First-principles data

Q: What does HSE06 give for magnesium tungsten oxide [I4_1/a] (remark: doubtful)?
A: The hole effective mass mh* harmonically averaged over directions is 1.708 m_e.

Task: estimate the PBEsol result for Ti2BiSb3 [Fmm2] (+0.5% biaxial strain in the (001) plane).
Answer: DOS near EF (about ±0.2 eV) 0.365 states/eV per atom, strain-induced change in total energy 0.534 meV atom⁻¹ and average in-plane stress (σxx + σyy)/2 (tensile > 0) 0.917 GPa

Q: What does r2SCAN give for InBP2 [P3m1] (+1.5% biaxial strain in the (0001) plane, other dimensions held)?
A: The mean distance to the closest neighbouring atom is 2.182 Å, the shortest P–neighbor distance in the first coordination shell is 1.959 Å and the longest P bond length in the first coordination shell is 2.486 Å.

Q: What does r2SCAN give for Fe3RhPt2 [P3m1]?
A: The DOS near EF (about ±0.2 eV) is 0.908 states/eV per atom, the spin polarisation of the electronic states near the Fermi level is -27.62 % and the maximum site-projected spin moment is 3.139 μ_B.

Q: What does PBEsol give for CaZrSiGeO7 [P1]?
A: The calculated Eg (direct) is 4.532 eV.

Q: What does r2SCAN+SOC give for tantalum metal [Fd-3m]?
A: The calculated Eg is 0.00 eV.
When Ta (Im-3m) is measured, the band gap is 0 eV (a metal, no gap).

Task: estimate the PBEsol result for IrAu7 [Fm-3m].
Answer: ΔEf 0.18 eV/atom

Q: What does PBEsol give for FeCo4Si [C2/m]?
A: The volume per atom is 10.6 Å³/atom.

Q: What does r2SCAN give for TiAu4 [Pnma] (+1.5% biaxial strain in the (001) plane) (remark: doubtful)?
A: The strain-induced change in total energy is 5.624 meV atom⁻¹.

Q: What does r2SCAN give for Y8ON [C2] (+1.5% biaxial strain in the (010) plane)?
A: The longest N bond length in the first coordination shell is 2.197 Å and the out-of-plane strain normal to (010) is -1.696 %.

Task: estimate the PET-OMat-S (machine-learned potential) result for CoCuAl3 [I4mm] (remark: doubtful: it relaxed to a cell whose proportions differ from the given one's by over 8%).
Answer: ΔEf -0.28 eV/atom

Q: What does rev-vdW-DF2 give for ZnWS4 [C2/c]?
A: The volume per atom is 21.8 Å³/atom.